First-principles data

At the SevenNet-0 (machine-learned potential) level, the lanthanum aluminum silicide La₂Al₃Si (Pmm2, No. 25) shows a bulk elastic modulus of 64 GPa.